Simulation summary

r²SCAN+rVV10 predicts that boron at the selenium position (B_{Se}) in ordered Mg0.5Zn0.5Se [P-4m2, no. 115] (ordered alloy) (remark: this charge state isn't settled) has a nearest-neighbour B–Se distance, charge state +3 of 2.09 Å and a B off-site displacement, q = +3 of 2.38 Å.